First-principles data

## AlN (P6_3mc), cleavage through a sheet of Zn on Al sites in the (10-10) plane, wurtzite structure, 1.62 Zn per nm² or 1 per 4 primitive cells of the plane, neutral cell, cut between atomic planes 1.79 Å apart, with Al and N outermost on both sides
r²SCAN+rVV10 on r²SCAN geometries results
remark: not checked against measurements
W_sep(with Zn) − W_sep(pure) per Zn atom for rigid cleavage: -1.69 eV
ideal cleavage strength (rigid separation, estimated at the opening where the r2SCAN stress peaks): 42.9 GPa
relative change in maximum cleavage stress with respect to the pristine crystal, estimated at the separation where the r²SCAN traction peaks: -5.4 %